Simulation summary

We ran r2SCAN+U on Mo2V2O11 in #2 and found that its ρ is 3.87 g/cm³ and its energy above the convex hull of competing phases is 23 meV/atom.

When Hf2ReB2 in P4/mbm is calculated with PBEsol, the enthalpy of formation is -0.79 eV atom⁻¹.

When Y2LaC6 in #12 is calculated with r2SCAN, the ρ is 4.80 g/cm³, the energy above the convex hull of competing phases is 48 meV/atom, the cohesive energy Ec is 6.77 eV atom⁻¹ and the DOS at EF is 0.28 per eV per atom.

When Ni2Bi4O9 in #33 is calculated with r2SCAN+U, the volume per atom is 13.2 Å^3/atom.